Calculations on the (001) surface of Ti3Al (I4/mmm) with DFT-r2SCAN yield a surface energy per unit area of 1.90 J m-2.
Calculations on La3AlHf5Se3S10 (C2/m) with DFT-r2SCAN yield a mean atomic volume of 24.1 A^3/atom.